First-principles data

At the r2SCAN+rVV10 level, Ac2NCl3 (Ibam) shows an elastic stiffness C44 of 10.2 GPa, an elastic stiffness C55 of 10.4 GPa and an elastic stiffness C66 of 21.5 GPa. According to r2SCAN+rVV10, C18H32CuN2O8P2 (P-1) has an elastic stiffness C44 of 7.7 GPa, an elastic stiffness C55 of 21.9 GPa, an elastic stiffness C66 of 8.2 GPa, an elastic stiffness C14 of 1.1 GPa, an elastic stiffness C15 of -12.4 GPa and an elastic stiffness C16 of -1.6 GPa.